## hexagonal GaN, Sn-H pair (Sn$_{\mathrm{Ga}}$–H$_{\mathrm{i}}$), spin magnetic moments of 1 and 0 μB in charge states +1 and 0, respectively, metastable in charge state +1
r2SCAN + one-dimensional multiphonon theory with HSE06 coupling results
remark: one charge is never the lowest (negative U); other routes probably dominate; such values missed their lab check badly, and real capture can be far faster
direct multiphonon capture cross-section at 300 K (electron capture at charge +1): 1.2e-14 cm²

## indium gallium zinc oxide (InGaZnO$_4$) (P2/m), Li-N pair (Li$_{\mathrm{Zn}}$–N$_{\mathrm{O}}$), with an ordered cation distribution, O site with local environment 2 Ga + 2 Zn, mean neighbour distance 2.03 Å, net spin moment 2 μB when the charge is +2 and 1 μB when it is +1, in a metastable geometry when it is +2
DD-r2SCAN + one-dimensional multiphonon theory with HSE06 coupling results
remark: one charge is never the lowest (negative U); depends on where the coupling is taken; such values missed their lab check badly, and real capture can be far faster
direct multiphonon capture cross-section at 300 K (electron capture at charge +2): 7.8e-16 cm²

## ZB GaAs, Ag substituting for Ga (Ag$_{\mathrm{Ga}}$), total magnetic moment 1 μB for q = -1 and 0 μB for q = -2
r2SCAN + one-dimensional multiphonon theory with HSE06 coupling results
remark: from an extrapolated curve; other routes probably dominate; such values missed their lab check badly, and real capture can be far faster
direct multiphonon capture cross-section at 300 K (hole capture at charge -2): 1.6e-20 cm²

## alpha-Al$_2$O$_3$ (R$\bar{3}$c), F-vacancy pair (F$_{\mathrm{O}}$–v$_{\mathrm{O}}$), spin magnetic moments of 0 and 1 μB in charge states +1 and 0, respectively, metastable in charge state +1
r2SCAN + one-dimensional multiphonon theory with HSE06 coupling results
remark: from an extrapolated curve; such values missed their lab check badly, and real capture can be far faster
direct multiphonon capture cross-section at 300 K (electron capture at charge +1): 1.4e-14 cm²

## monoclinic HfO$_2$, In-Lu pair (In$_{\mathrm{Hf}}$–Lu$_{\mathrm{Hf}}$), total magnetic moment 0 μB for q = 0 and 1 μB for q = -1
HSE06 + one-dimensional multiphonon theory results
remark: one charge is never the lowest (negative U); the carrier changes its orbital on the way; one vibration describes it poorly; the host also self-traps holes; other routes probably dominate; such values missed their lab check badly, and real capture can be far faster
direct multiphonon capture cross-section at 300 K (hole capture at charge -1): 1.8e-19 cm²
direct multiphonon capture cross-section at 150 K (hole capture at charge -1): 1.5e-24 cm²
direct multiphonon capture cross-section at 450 K (hole capture at charge -1): 1.3e-17 cm²
direct multiphonon capture coefficient at 300 K (hole capture at charge -1): 1.2e-12 cm³/s
activation energy of the capture cross-section near 300 K (hole capture at charge -1): 0.33 eV

## monoclinic ZrO$_2$ (P2$_1$/c), Se substituting for O (Se$_{\mathrm{O}}$), 3-fold Zr-coordinated O site, mean distance 2.09 Å, total magnetic moment 0 μB for q = 0 and 1 μB for q = -1
DD-r2SCAN + one-dimensional multiphonon theory with HSE06 coupling results
remark: from an extrapolated curve; near or past the s-wave limit, so it only shows fast capture; such values missed their lab check badly, and real capture can be far faster
direct multiphonon capture cross-section at 300 K (electron capture at charge 0): 1.1e-13 cm²

## rutile TiO$_2$, Hg substituting for Ti (Hg$_{\mathrm{Ti}}$), spin magnetic moments of 0 and 1 μB in charge states 0 and -1, respectively, metastable in charge state 0
DD-r2SCAN + one-dimensional multiphonon theory with HSE06 coupling results
remark: one charge is never the lowest (negative U); depends on the cell's size; the host also self-traps holes; other routes probably dominate; such values missed their lab check badly, and real capture can be far faster
direct multiphonon capture cross-section at 300 K (hole capture at charge -1): 2e-18 cm²

## rutile GeO2 (P42/mnm), vanadium (V, which isn't a vacancy) on Ge's site, net spin 0 μB at charge +1 and 1 μB at charge 0
HSE06 + one-dimensional multiphonon theory results
remark: other routes probably dominate; such values missed their lab check badly, and real capture can be far faster
direct multiphonon capture cross-section at 300 K (electron capture at charge +1): 4e-23 cm²
direct multiphonon capture cross-section at 150 K (electron capture at charge +1): 7.1e-24 cm²
direct multiphonon capture cross-section at 450 K (electron capture at charge +1): 3.3e-22 cm²
direct multiphonon capture coefficient at 300 K (electron capture at charge +1): 9e-16 cm³/s
activation energy of the capture cross-section near 300 K (electron capture at charge +1): 0.11 eV
direct multiphonon capture cross-section at 300 K (hole capture at charge 0): 3.4e-20 cm²

## hafnium zirconium oxide (HfZrO$_4$) (Pc), C-H pair (C$_{\mathrm{O}}$–H$_{\mathrm{i}}$), at an O site coordinated by 2 Hf and 1 Zr (mean distance 2.11 Å), magnetic moment 1 μB in charge state 0 and 0 μB in charge state -1, metastable configuration in charge state -1
r2SCAN + one-dimensional multiphonon theory with HSE06 coupling results
remark: one charge is never the lowest (negative U); depends on where the coupling is taken; such values missed their lab check badly, and real capture can be far faster
direct multiphonon capture cross-section at 300 K (electron capture at charge 0): 1.2e-19 cm²

## diamond cubic Si (Fd$\bar{3}$m), Bi-Se pair (Bi$_{\mathrm{Si}}$–Se$_{\mathrm{Si}}$), total magnetic moment 0 μB for q = +1 and 1 μB for q = 0
DD-r2SCAN + one-dimensional multiphonon theory with HSE06 coupling results
remark: it has rearranged away from the named sites; from an extrapolated curve; other routes probably dominate; such values missed their lab check badly, and real capture can be far faster
direct multiphonon capture cross-section at 300 K (electron capture at charge +1): 3.5e-15 cm²

## diamond (C), O-vacancy pair (O$_{\mathrm{C}}$–v$_{\mathrm{C}}$), total magnetic moment 0 μB for q = +2 and 1 μB for q = +1
HISS + one-dimensional multiphonon theory with HSE06 coupling results
remark: may be a broken-symmetry spin state; such values missed their lab check badly, and real capture can be far faster
direct multiphonon capture cross-section at 300 K (hole capture at charge +1): 4.7e-19 cm²

## 4H-SiC, complex of vanadium substituting for Si and a missing C atom, C_h plus Si_h, net spin 0 μB at charge -1, 1 μB at charge -2, metastable at charge -2
r2SCAN + one-dimensional multiphonon theory with HSE06 coupling results
remark: such values missed their lab check badly, and real capture can be far faster
direct multiphonon capture cross-section at 300 K (electron capture at charge -1): 3.1e-17 cm²

## wurtzite ZnO (P63mc), Sb on Zn's site, net spin 0 μB at charge +3 and 1 μB at charge +2, in a metastable form at charge +2
r2SCAN + one-dimensional multiphonon theory with HSE06 coupling results
remark: one charge is never the lowest (negative U); from an extrapolated curve; near or past the s-wave limit, so it only shows fast capture; such values missed their lab check badly, and real capture can be far faster
direct multiphonon capture cross-section at 300 K (electron capture at charge +3): 2.3e-11 cm²

## wurtzite AlN (P6$_3$mc), interstitial Al (Al$_{\mathrm{i}}$), spin magnetic moments of 0 and 1 μB in charge states +3 and +2, respectively, metastable in charge state +2
r2SCAN + one-dimensional multiphonon theory with HSE06 coupling results
remark: one charge is never the lowest (negative U); one vibration describes it poorly; from an extrapolated curve; near or past the s-wave limit, so it only shows fast capture; such values missed their lab check badly, and real capture can be far faster
direct multiphonon capture cross-section at 300 K (electron capture at charge +3): 8.8e-13 cm²

## bixbyite In2O3 (Ia-3), Hg on In's site, on the In site with 6 O neighbours at a mean 2.19 Å, net spin 0 μB at charge +1 and 1 μB at charge 0
DD-r2SCAN + one-dimensional multiphonon theory with HSE06 coupling results
remark: a lower electronic state was found; the host also self-traps holes; such values missed their lab check badly, and real capture can be far faster
direct multiphonon capture cross-section at 300 K (hole capture at charge 0): 1.1e-15 cm²

## monoclinic Ga$_2$O$_3$, Zr-vacancy pair (Zr$_{\mathrm{Ga}}$–v$_{\mathrm{Ga}}$), on Ga bonded to 4 O at 1.84 Å on average and Ga bonded to 4 O at 1.84 Å on average, magnetization 1 μB per cell at charge -1 and 0 μB per cell at charge -2, not the lowest-energy form at charge -1
HSE06 + one-dimensional multiphonon theory results
remark: it has rearranged away from the named sites; one charge is never the lowest (negative U); the carrier changes its orbital on the way; the host also self-traps holes; from an extrapolated curve; near or past the s-wave limit, so it only shows fast capture; such values missed their lab check badly, and real capture can be far faster
direct multiphonon capture cross-section at 300 K (hole capture at charge -2): 7.8e-14 cm²
direct multiphonon capture cross-section at 150 K (hole capture at charge -2): 1.4e-13 cm²
direct multiphonon capture cross-section at 450 K (hole capture at charge -2): 5.4e-14 cm²
direct multiphonon capture coefficient at 300 K (hole capture at charge -2): 4.7e-07 cm³/s
activation energy of the capture cross-section near 300 K (hole capture at charge -2): -0.02 eV